DFT results

Within TM, orthorhombic Rh2SiAs in #26 is found to have a DOS within ~0.2 eV of EF of 0.176 states/eV per atom.